Simulation summary

loss of neutral SiH3 from Sc(SiH3)3⁻ to form Sc(SiH3)2⁻ in the gas phase by ωB97M-V//ωB97X-D3(BJ) (remark: not checked against measurements; a ground state's spin is unsure; spin-contaminated) -> dissociation energy D_0 2.96 eV
Al2Y [Fd-3m], r2SCAN structure by LAK + Boltzmann transport with a constant mean free path (remark: not checked against measurements) -> relative resistivity change in a transverse magnetic field (orbital effect, averaged over three axes, B times mean free path of 100 T nm) 2.2 %, relative resistivity change in a transverse magnetic field (orbital effect, averaged over three axes, B times mean free path of 1000 T nm) 53 %, orbital contribution to the longitudinal magnetoresistance at Bλ = 100 T nm, averaged over x, y and z 1.2 %, orbital contribution to the longitudinal magnetoresistance at Bλ = 1000 T nm, averaged over x, y and z 18 %
Hf2Si2O5N2 glass, reaction Si-O + H2O → Si-OH + H-O of one molecule with one Si-O bond, attack on Si in one SiO4 unit, breaking a representative 1.59 Å bond to the O that bridges 1 Si and 1 Hf at 129° by r²SCAN on r²SCAN+rVV10 geometries (remark: barely checked against measurements; a learned potential made the glass; probably about 0.2 eV too low, to judge by coupled cluster on molecules; the search is unsure in glasses with a metal; the attacked bond doesn't fully break) -> TS energy (relative to the isolated molecule and bare glass) 2.26 eV
α-quartz SiO2, complex formed by C incorporated on the Si sublattice and F incorporated on the O sublattice, most stable geometry for each charge state by HSE06 (remark: not checked against measurements) -> lowest principal elastic dipole moment at charge +1 and EF = Ev (positive sign: defect expands the lattice) -7.9 eV, median eigenvalue of Pij for q = +1 and EF = Ev (positive = lattice expansion) -6.4 eV, largest principal value of the elastic dipole tensor in charge state +1 with the Fermi level at the VBM (positive for lattice expansion) 1.8 eV
gaseous ZnI2, name: zinc diiodide by ωB97M-V//ωB97X-D3(BJ) (remark: not checked against measurements) -> adiabatic ionization energy 9.64 eV, AEA 1.34 eV
Ge-substituted Al0.75Sc0.25N in the zinc blende structure, 6.25% of cation sites, charge-balanced by empty cation sites (2.08% of cation sites), zero external stress, random alloy modelled by one Al32Sc12Ge3N48 SQS by LDA (remark: not checked against measurements) -> E − Ewz 97.4 meV per formula unit
amorphous In-Zn oxide (In:Zn = 1:1), O atom (bonded to 3 In; 2.67 Å from the defect) at interstitial H (charge +1; as a hydroxyl; nearest metals Zn at 2.4 Å, Zn at 2.6 Å, In at 2.6 Å, In at 2.8 Å and In at 3.0 Å) by HSE06 on r²SCAN geometries (remark: such values missed their lab check; a learned potential made the glass) -> ¹⁷O quadrupole coupling C_Q (eQV_zz/h) 5.41 MHz
interstitial H in amorphous In-Ga oxide (In:Ga = 1:1), 180-atom sample no. 2, Fermi level at the conduction band minimum, against ½H2 by HSE06 (relaxed in HSE06) (remark: a learned potential made the glass; not checked against measurements; includes a lasting rearrangement of the glass) -> lowest formation energy over all sites for a hydroxyl next to two trapped electrons at charge -1 0.58 eV
bare Re(0001), etch step SF6(g) → 3 F (each on 1 Re) + SF3 (near the surface, with no covalent bond to it), where the SF3 is held as a cation (SF6 breaking its S-F bond), 1.05 nm² cell by transition-state theory on r²SCAN+rVV10 (remark: not checked against measurements) -> log10 of the reaction rate per free site (s⁻¹) from the gas at 1 Torr and 250 °C 4.3, log10 of the reaction rate per free site (s⁻¹) from the gas at 1 Torr and 600 °C 4.3, log10 of the surface reaction rate constant in s⁻¹ at 25 °C, from the adsorbed state 10.4, log10 of the surface reaction rate constant in s⁻¹ at 250 °C, from the adsorbed state 11.6, log10 of the surface reaction rate constant in s⁻¹ at 600 °C, from the adsorbed state 12.3
Cl-terminated Si(100)-(2×1), one Cl per surface dimer atom, reaction SiCl4 → SiCl3* + Cl* (opening one of the surface's Si-Si bonds), in-plane cell area 1.18 nm², pressure of the gas 10 Pa by transition-state theory on optB88-vdW//r²SCAN+rVV10 (remark: r2SCAN+rVV10 missed its lab check on sticking probabilities) -> kB T² d ln k/dT for the reaction from the adsorbed state at 250 °C 3.55 eV, log k (base 10, k in s⁻¹) for the surface reaction from the adsorbed state at 250 °C -22.1, log10 of the reverse rate constant in s⁻¹ at 250 °C -1.7, log10 of the site-normalised forward rate (s⁻¹) at 250 °C, reverse step neglected -30.9
180° domain wall on (010) in ferroelectric orthorhombic Pca2_1 Hf0.5Zr0.5O2 with La substituted for Hf at the wall, with the tetragonal pattern kept and the polar layers in register, cations ordered in planes that alternate along c, at +1% biaxial strain across the polar axis, charge -1, defect at (0, 0, 0) of the non-polar parent's cell, one defect per 53 Å² of wall, wall moving with oxygen staying in its cation tetrahedron by HSE06 on r²SCAN+rVV10 geometries (remark: not checked against measurements; uncorrected for its images' field, which can attract the wall) -> activation energy for the domain wall to step through the defect (easier direction) 0.109 eV, energy barrier for the DW to step through the point defect, hard direction of motion 0.245 eV, overall energy barrier for the domain wall to pass the defect, easier direction 0.347 eV, highest overall energy barrier for domain-wall motion past the defect in the harder direction 0.359 eV
non-crystalline InGaZnO4 carrying 6.9 OH per nm² of surface, O atom (in C3H8AlO2; bonded to C and Al, and to Ga of the surface) of the adsorbed product of the step O-AlMe(OiPr)* + H2O → O-Al(OH)(OiPr)* + CH4 (earlier: AlMe2(OiPr) monomer binds at O-H and loses Me as CH4), surface concentration Γ = 0.86 nm⁻² by PBEsol ΔSCF on r²SCAN+rVV10 geometries (remark: not checked against measurements; one small patch, and a learned potential made the glass; the surface is metastable, as it has a lower form; the product may have lower forms) -> O 1s BE shift (ref. O bound to C and Al in DMAI vapor) 0.20 eV